{"compound": "rhombohedral Ni3C", "method": "DFT-PBEsol", "V/N [Å³ per atom]": 9.5}
{"compound": "ordered Ge1.5Si1.5N4", "space_group": "P31c", "system": "Al dopant on a Ge site (AlGe), 1 in every 6 substituted", "method": "DFT-r2SCAN", "remark": "doubtful: the moment doesn't fit the electron count, so bands are partly filled on this k-mesh", "total magnetization of the cell [μ_B]": 0.511, "largest on-site spin moment [μ_B]": 0.198}
{"compound": "3R-ZnIn2S4", "system": "two-dimensional crystal, layer count 1", "method": "DFT (LDA)", "remark": "doubtful", "work function [eV]": 4.62}
{"compound": "ordered Cd0.5Hg0.5Te(11-20) surface", "space_group": "P3m1", "system": "9.2-Å-thick slab", "method": "DFT-r2SCAN", "calculated energy band gap [eV]": 1.53}